Compound & Space group & Functional & Result \\
\hline
LaCrF6 & R-3m & r²SCAN+U shifted to the HSE06 gap & n(0) 1.62; electronic contribution to the dielectric constant 2.63; refractive index at 589 nm 1.63; zero-frequency electronic birefringence Δn(0) 0.035; birefringence at 589 nm 0.037; Abbe no. 71 \\
ScHfCo10 & Pmmm & r2SCAN meta-GGA & Hf NQCC (absolute value) 2262 MHz; highest zero-field quadrupole resonance frequency of the Hf nuclei 485 MHz \\